Li2FeF4 [C2/m] | r2SCAN+U | formation energy: -2.80 eV/atom
ordered In$_{0.4}$Al$_{0.6}$N [P2$_{1}$, #4] | DFT-r2SCAN | calculated least direct gap: 2.40 eV
intermetallic TiVMn$_{3}$Sn [P3m1, #156], double counting: fixed, bands: pbesol, kelvin: 600 | PBEsol+DMFT at 600 K with a fixed double counting | magnetic ions' share of the states at the poorer edge of the gap by DMFT, taken as 0 if there is no gap or a wide band sets it: 0.00 %
Sr$_{5}$Ga$_{3}$TiNb$_{3}$O$_{18}$ [P3, #143] | DFT-r2SCAN | formation energy: -2.92 eV/atom